Calculated properties

crystal  space group  system  functional  remark  result
amorphous In-Ga-Zn oxide (In:Ga:Zn = 2:1:1)  -  Zn atom (bonded to 5 O at 1.88 to 2.27 Å), defect-free, quenched sample 5  r2SCAN  such values missed their lab check; a learned potential made the glass  ⁶⁷Zn quadrupole coupling C_Q (eQV_zz/h) -25.0 MHz; asymmetry parameter η of the electric field gradient tensor 0.23
rutile GeO2  P42/mnm  F–vacancy defect pair (F_O–V_O), in the lowest-energy configuration along its migration path  PBEsol  a rival form or path lies close; not checked against measurements  relaxation volume of the defect with charge +1, electron chemical potential at the VBM -1.0 Å³; relaxation volume for q = +1, EF at the CBM 7.2 Å³